{"formula": "C54 titanium digermanide", "sg": "Fddd", "xc": "GGA-PBEsol", "reflectivity at 589 nm [%]": 51.23, "refractive index at 589 nm": 4.087, "Im(ñ) at 589 nm": 2.765, "refractive index at 193 nm": 1.228, "Im(ñ) at 193 nm": 3.235}
{"formula": "2H-strontium nickelate", "case": "external pressure of 9 GPa", "xc": "HSE", "remark": "doubtful: two programs disagree under PBEsol", "reflectivity at 589 nm [%]": 19.02, "refractive index at 589 nm": 2.547, "Im(ñ) at 589 nm": 0.000, "Im(ñ) at 193 nm": 1.297}
{"formula": "alpha-elemental chromium", "case": "ε_biax = +0.5% in the (001) plane", "experiment": "unstrained Cr (Im-3m): refractive index 3.18 (at 563.5 nm)", "xc": "r²SCAN", "reflectivity at 589 nm [%]": 62.37, "refractive index at 589 nm": 5.003, "refractive index at 193 nm": 0.521}
{"formula": "W3MoMn8", "sg": "P3m1", "xc": "SCAN", "reflectivity at 589 nm [%]": 67.17, "refractive index at 589 nm": 2.971, "Im(ñ) at 589 nm": 4.520, "refractive index at 193 nm": 0.992, "Im(ñ) at 193 nm": 2.813}
{"formula": "YPd2Ge2", "sg": "I4/mmm", "xc": "GGA-PBEsol", "reflectivity at 589 nm [%]": 45.49, "refractive index at 589 nm": 2.120, "Im(ñ) at 589 nm": 2.413, "refractive index at 193 nm": 1.722, "Im(ñ) at 193 nm": 1.925}
{"formula": "Zr3Pt2Si4", "sg": "C2/m", "case": "ε_biax = +0.75% in the (010) plane", "xc": "r²SCAN", "reflectivity at 589 nm [%]": 53.40, "refractive index at 589 nm": 3.401, "Im(ñ) at 589 nm": 3.134, "refractive index at 193 nm": 1.992, "Im(ñ) at 193 nm": 2.267}
{"formula": "Ca2IrO4", "sg": "I4/mmm", "xc": "HLE17", "reflectivity at 589 nm [%]": 11.45, "refractive index at 589 nm": 1.975, "Im(ñ) at 589 nm": 0.266, "refractive index at 193 nm": 2.387, "Im(ñ) at 193 nm": 1.745}
{"formula": "PbN3I", "sg": "P21/m", "xc": "G0W0+BSE", "reflectivity at 589 nm [%]": 21.31, "refractive index at 589 nm": 2.715}
{"formula": "CaYSe2", "sg": "R-3m", "case": "ε_biax = +3% in the (0001) plane", "xc": "GGA-PBEsol", "reflectivity at 589 nm [%]": 8.414, "refractive index at 589 nm": 1.639, "Im(ñ) at 589 nm": 0.441, "refractive index at 193 nm": 1.998, "Im(ñ) at 193 nm": 2.034}
{"formula": "Nb3Au5", "sg": "P4/mmm", "xc": "BEEF-vdW", "reflectivity at 589 nm [%]": 56.36, "refractive index at 589 nm": 3.462, "Im(ñ) at 589 nm": 3.438, "refractive index at 193 nm": 1.775, "Im(ñ) at 193 nm": 2.260}
{"formula": "CoAsS", "sg": "Pmn21", "xc": "GGA-PBEsol", "reflectivity at 589 nm [%]": 51.03, "refractive index at 589 nm": 4.957, "Im(ñ) at 589 nm": 2.237, "refractive index at 193 nm": 1.427, "Im(ñ) at 193 nm": 1.967}
{"formula": "TlAgMnSnCl6", "sg": "R3", "case": "same cell size and shape as TlAgMnSnBr6", "xc": "HSE", "reflectivity at 589 nm [%]": 10.12, "refractive index at 589 nm": 1.933, "Im(ñ) at 589 nm": 0.000, "refractive index at 193 nm": 2.168, "Im(ñ) at 193 nm": 0.863}
{"formula": "MgZn3Se2Te2", "sg": "Cmmm", "xc": "r²SCAN", "reflectivity at 589 nm [%]": 34.22, "refractive index at 589 nm": 3.789, "Im(ñ) at 589 nm": 0.329, "refractive index at 193 nm": 1.301, "Im(ñ) at 193 nm": 2.082}
{"formula": "CsICl6", "sg": "R-3", "case": "ε_biax = -4.5% in the (0001) plane", "xc": "GGA-PBEsol", "remark": "doubtful: two programs disagree under PBEsol", "reflectivity at 589 nm [%]": 26.52}
{"formula": "PtSbS", "sg": "P213", "xc": "LAK", "reflectivity at 589 nm [%]": 38.67, "refractive index at 589 nm": 3.139, "Im(ñ) at 589 nm": 1.828, "refractive index at 193 nm": 1.909, "Im(ñ) at 193 nm": 1.849}
{"formula": "Hf2RhPd3", "sg": "P4mm", "xc": "GGA-PBEsol", "reflectivity at 589 nm [%]": 37.90, "refractive index at 589 nm": 2.684, "Im(ñ) at 589 nm": 1.928, "refractive index at 193 nm": 1.279, "Im(ñ) at 193 nm": 2.274}
{"formula": "Al4GaN4As", "sg": "I-4m2", "xc": "r²SCAN", "remark": "doubtful", "reflectivity at 589 nm [%]": 7.160, "refractive index at 589 nm": 1.681, "Im(ñ) at 589 nm": 0.235}
{"formula": "IrGe", "sg": "Pnma", "case": "external pressure of 9 GPa", "xc": "r²SCAN", "reflectivity at 589 nm [%]": 39.27, "refractive index at 589 nm": 3.584, "Im(ñ) at 589 nm": 1.610, "refractive index at 193 nm": 2.637, "Im(ñ) at 193 nm": 2.329}
{"formula": "Ag3GeS4", "sg": "Pmn21", "case": "+1% uniaxial deformation along [001]", "xc": "r²SCAN", "reflectivity at 589 nm [%]": 13.11, "refractive index at 589 nm": 2.116, "Im(ñ) at 589 nm": 0.178, "refractive index at 193 nm": 2.264, "Im(ñ) at 193 nm": 1.373}
{"formula": "Co2PdGeSi2", "sg": "P4/mmm", "xc": "r²SCAN", "reflectivity at 589 nm [%]": 53.09, "refractive index at 589 nm": 2.527, "Im(ñ) at 589 nm": 3.018, "refractive index at 193 nm": 2.400, "Im(ñ) at 193 nm": 2.814}
{"formula": "MgTaRu2", "sg": "Fm-3m", "xc": "GGA-PBEsol", "reflectivity at 589 nm [%]": 52.20, "refractive index at 589 nm": 3.980, "Im(ñ) at 589 nm": 2.917, "refractive index at 193 nm": 1.188, "Im(ñ) at 193 nm": 2.662}
{"formula": "Ti2Co4GaAl", "sg": "P4/mmm", "xc": "r²SCAN", "reflectivity at 589 nm [%]": 52.20, "refractive index at 193 nm": 1.504}
{"formula": "InNbP2O8", "sg": "C2/m", "case": "at 3 GPa", "xc": "r²SCAN", "remark": "doubtful: the result may have an error that comes from the set-up or the analysis", "reflectivity at 589 nm [%]": 11.95, "refractive index at 589 nm": 1.847, "Im(ñ) at 589 nm": 0.534}
{"formula": "PdHg2Zn2", "sg": "R-3m", "xc": "r²SCAN", "reflectivity at 589 nm [%]": 61.81, "refractive index at 589 nm": 2.378, "Im(ñ) at 589 nm": 3.674}
{"formula": "PtTl2F6", "sg": "P-3m1", "xc": "GGA-PBEsol", "reflectivity at 589 nm [%]": 13.86, "refractive index at 589 nm": 2.186, "Im(ñ) at 589 nm": 0.003, "refractive index at 193 nm": 2.680}
{"formula": "HfTaGe", "sg": "P4/nmm", "xc": "OFR2", "reflectivity at 589 nm [%]": 51.03, "refractive index at 589 nm": 3.302, "Im(ñ) at 589 nm": 2.909, "refractive index at 193 nm": 1.979, "Im(ñ) at 193 nm": 2.276}
{"formula": "Pd5PbAs", "sg": "P4/mmm", "case": "same cell size and shape as Pd5PbP", "xc": "GGA-PBEsol", "reflectivity at 589 nm [%]": 64.58, "refractive index at 589 nm": 2.780, "Im(ñ) at 589 nm": 4.136, "refractive index at 193 nm": 1.496, "Im(ñ) at 193 nm": 1.763}
{"formula": "Ba2YZrO6", "sg": "C2/m", "case": "+2.25% biaxial strain in the (010) plane", "xc": "r²SCAN", "reflectivity at 589 nm [%]": 6.279, "refractive index at 589 nm": 1.666, "Im(ñ) at 589 nm": 0.052, "refractive index at 193 nm": 2.615, "Im(ñ) at 193 nm": 0.912}
{"formula": "TiWNiAl5", "sg": "P2", "xc": "r²SCAN", "reflectivity at 589 nm [%]": 47.40, "refractive index at 589 nm": 3.511, "Im(ñ) at 589 nm": 2.520, "refractive index at 193 nm": 1.791, "Im(ñ) at 193 nm": 2.901}
{"formula": "Au3InSb2", "sg": "Cmcm", "case": "uniaxial [100] strain of +2%, laterally clamped", "xc": "r²SCAN", "reflectivity at 589 nm [%]": 77.92, "refractive index at 589 nm": 1.785, "Im(ñ) at 589 nm": 4.957, "refractive index at 193 nm": 0.989, "Im(ñ) at 193 nm": 1.844}
{"formula": "CrB-type niobium monoboride", "sg": "Cmcm", "xc": "DFT-LDA", "reflectivity at 589 nm [%]": 52.56, "refractive index at 589 nm": 3.205, "Im(ñ) at 589 nm": 3.057, "refractive index at 193 nm": 1.919, "Im(ñ) at 193 nm": 2.506}
{"formula": "rhombohedral Ba2BiTaO6", "case": "external pressure of 6 GPa", "xc": "G0W0+BSE", "reflectivity at 589 nm [%]": 17.79, "refractive index at 589 nm": 2.459}